Calculated properties

ordered Al0.25In0.75 (#139); DFT (PBE) (remark: doubtful: the cell and its end members may not have kept one structure); ΔE_mix vs. I4/mmm In and I4/mmm Al 123.6 meV per atom